Simulation summary

Rb3Ag (space group C2/m), spin-orbit: if heavy by DFT-r2SCAN -> logarithmic mean energy of the phonons that couple in r2SCAN, with any correction for spin-orbit coupling 3.5 meV, product of λ and the phonons' mean square energy 5 meV²